DFT results

## isolated Ge adatom on Pt(100)
r²SCAN+rVV10 results
nearest-neighbor Pt distance at the lowest-energy site: 2.44 Å
z<sub>ad</sub> − z<sub>top</sub>(clean) at the lowest-energy site: 1.43 Å
net Bader charge at the lowest-energy adsorption site: 0.67 e
magnitude of the adatom's Hirshfeld magnetic moment (spin only) at the lowest-energy site: 0.00 μ_B